Simulation summary

Compound, System, Theory, Remark, Result
bare zinc-blende ZnS(110), "etch step ClF3(g) → ClF2 (on 1 S and 1 Zn) + F (on 1 Zn) (ClF3 breaking its Cl-F bond), A = 1.22 nm² per surface cell", transition-state theory on RPBE//r2SCAN+rVV10, not checked against measurements; a barrierless path may exist, log10(k/s⁻¹) from the adsorbed state at 25 °C 8.1; log10(k/s⁻¹) from the adsorbed state at 250 °C 9.9; log10(k/s⁻¹) from the adsorbed state at 600 °C 10.9
amorphous In-Ga oxide (In:Ga = 1:5), "O atom (bonded to 2 In and 1 Ga; 3.54 Å from the defect) at an O vacancy holding two H (charge +2; as one H on metal and a hydroxyl; the missing O was bonded to 1 In and 2 Ga; nearest metals Ga at 1.8 Å, Ga at 1.9 Å, In at 2.5 Å, Ga at 3.2 Å and Ga at 3.6 Å)", r2SCAN, "not checked against measurements; a learned potential made the glass; without the cell's charged background, about 0.2 eV higher per unit of positive charge; with the core hole its sign may differ", "initial-state O 1s core-level binding energy shift relative to the O average in the defect-free film -0.20 eV; initial-state contribution to the O 1s binding energy shift, referenced to the same atom with no defect present 0.24 eV"